Simulation summary

[G0W0+BSE] Ruddlesden-Popper dibarium stannate, +1.5% uniaxial strain along [100]: binding energy of the lowest direct exciton = 0.514 eV, energy of the lowest bright exciton = 4.759 eV, refractive index at 589 nm with excitons = 2.018
[HSE06+BSE] K2NaLuF6 in I4/m (remark: doubtful): binding energy of the lowest direct exciton = 3.580 eV, energy of the lowest bright exciton = 5.250 eV, refractive index at 589 nm with excitons = 1.462
[HSE06+BSE] Na3GaP2O8 in C2/m: binding energy of the lowest direct exciton = 1.096 eV, refractive index at 589 nm with excitons = 1.687
[HSE06+BSE] TlTaF₆ in Fm-3m, cubic (remark: doubtful: the reference from which the result counts may be unsound): binding energy of the lowest direct exciton = 2.917 eV
[HSE06+BSE] Mg₂YNbO₆ in R3, rhombohedral: binding energy of the lowest direct exciton = 1.152 eV, energy of the lowest bright exciton = 4.288 eV, refractive index at 589 nm with excitons = 2.131
[HSE06+BSE] dilithium oxide in P4₂/mnm, tetragonal, started as Pnnm: binding energy of the lowest direct exciton = 0.703 eV, energy of the lowest bright exciton = 4.402 eV, refractive index at 589 nm with excitons = 1.899; vs lab value: Li2O (cubic, Fm-3m): refractive index = 1.644 (at 589 nm, 298 K)
[HSE06+BSE] Bi₂AlO₄F in C2/m, monoclinic: binding energy of the lowest direct exciton = 0.488 eV, refractive index at 589 nm with excitons = 2.273
[HSE06+BSE] MgYScHfO₆ in R3, rhombohedral, -3.6% biaxial strain in the (0001) plane, other dimensions held: binding energy of the lowest direct exciton = 0.906 eV, energy of the lowest bright exciton = 5.608 eV, refractive index at 589 nm with excitons = 2.091
[G0W0+BSE] tetragonal lead(II) titanate, +1% biaxial strain in the (110) plane: binding energy of the lowest direct exciton = 0.339 eV, refractive index at 589 nm with excitons = 2.407; vs lab value: unstrained PbTiO3 (P4mm): refractive index = 2.6977 (at 589 nm)
[HSE06+BSE] Cs2CaI4 in I4/mmm, -0.8% biaxial strain in the (001) plane: binding energy of the lowest direct exciton = 0.777 eV, energy of the lowest bright exciton = 4.179 eV, refractive index at 589 nm with excitons = 1.988
[HSE06+BSE] yttrium orthotantalate in I4₁/amd, tetragonal: binding energy of the lowest direct exciton = 0.822 eV, energy of the lowest bright exciton = 5.483 eV, refractive index at 589 nm with excitons = 2.015
[G0W0+BSE] AlB₄N₅ in I-4m2, tetragonal, +2% uniaxial strain along [110], other dimensions held: binding energy of the lowest direct exciton = 0.370 eV, refractive index at 589 nm with excitons = 2.145
[HSE06+BSE] KAuC₂ in P4/mmm, tetragonal: binding energy of the lowest direct exciton = 0.755 eV
[HSE06+BSE] Ba₂LaNbO₆ in I4/m, tetragonal, -0.8% uniaxial strain along [100] (remark: doubtful): binding energy of the lowest direct exciton = 0.617 eV, energy of the lowest bright exciton = 4.271 eV, refractive index at 589 nm with excitons = 2.234
[HSE06+BSE] GaPO4 in I-4, +0.5% uniaxial strain along [110]: binding energy of the lowest direct exciton = 1.409 eV, energy of the lowest bright exciton = 6.128 eV, refractive index at 589 nm with excitons = 1.606; vs lab value: unstrained GaPO4 (cristobalite type): refractive index = 1.56 (at 589 nm)
[HSE06+BSE] CsKPbF6 in P3m1, -2% biaxial strain in the (0001) plane: binding energy of the lowest direct exciton = 2.748 eV, energy of the lowest bright exciton = 3.464 eV, refractive index at 589 nm with excitons = 1.654
[HSE06+BSE] Rb₂TlPO₄ in Imm2, orthorhombic: binding energy of the lowest direct exciton = 1.013 eV, energy of the lowest bright exciton = 4.182 eV, refractive index at 589 nm with excitons = 1.916
[HSE06+BSE] yttrium vanadate in I4₁/amd, tetragonal: binding energy of the lowest direct exciton = 1.082 eV, energy of the lowest bright exciton = 3.915 eV, refractive index at 589 nm with excitons = 2.119; vs lab value: refractive index = 2.1 (tetragonal, single crystal, average index)
[HSE06+BSE] CsAgHfF₆ in P312, trigonal, +6.75% shear strain between [1-100] and [11-20]: binding energy of the lowest direct exciton = 3.207 eV
[HSE06+BSE] SrLa2ZnO5 in I4/mcm (remark: doubtful): binding energy of the lowest direct exciton = 0.441 eV, refractive index at 589 nm with excitons = 2.126
[HSE06+BSE] SrCaF₄ in P4/mmm, tetragonal: binding energy of the lowest direct exciton = 1.275 eV, energy of the lowest bright exciton = 7.890 eV, refractive index at 589 nm with excitons = 1.548
[HSE06+BSE] PNO in P32: binding energy of the lowest direct exciton = 1.444 eV, energy of the lowest bright exciton = 6.086 eV, refractive index at 589 nm with excitons = 1.844
[HSE06+BSE] Ba₂GaNbO₆ in I4/mmm, tetragonal, on the lattice of Sr2GaNbO6: binding energy of the lowest direct exciton = 0.793 eV, refractive index at 589 nm with excitons = 2.251
[HSE06+BSE] CsH2I in Pmmn: binding energy of the lowest direct exciton = 1.060 eV, energy of the lowest bright exciton = 4.432 eV, refractive index at 589 nm with excitons = 1.888
[HSE06+BSE] K₂N₃Br in P4/mbm, tetragonal: binding energy of the lowest direct exciton = 2.389 eV, refractive index at 589 nm with excitons = 1.787
[G0W0+BSE] oxovanadium(V) phosphate in P4/nmm, tetragonal: binding energy of the lowest direct exciton = 1.141 eV, energy of the lowest bright exciton = 3.416 eV, refractive index at 589 nm with excitons = 2.002
[HSE06+BSE] Rb2LiInBr2Cl4 in P-1: binding energy of the lowest direct exciton = 1.386 eV, energy of the lowest bright exciton = 3.291 eV, refractive index at 589 nm with excitons = 1.857
[HSE06+BSE] GeSe2O6 in P21/c, -1% biaxial strain in the (100) plane: binding energy of the lowest direct exciton = 0.816 eV, energy of the lowest bright exciton = 5.117 eV, refractive index at 589 nm with excitons = 1.974
[HSE06+BSE] SrSbAsO6 in P312, on the lattice of BaSbAsO6: binding energy of the lowest direct exciton = 0.720 eV, refractive index at 589 nm with excitons = 1.923
[G0W0+BSE] wolframite-type gallium orthotantalate in P2/c, monoclinic (remark: doubtful: the k-points may have missed a band edge, or a crossing of bands): binding energy of the lowest direct exciton = 0.568 eV
[G0W0+BSE] NaAuICl in R3m: binding energy of the lowest direct exciton = 1.165 eV, refractive index at 589 nm with excitons = 1.844
[HSE06+BSE] indium orthoniobate in Pnc2, orthorhombic, -2.4% biaxial strain in the (001) plane: binding energy of the lowest direct exciton = 0.682 eV, energy of the lowest bright exciton = 4.580 eV, refractive index at 589 nm with excitons = 2.305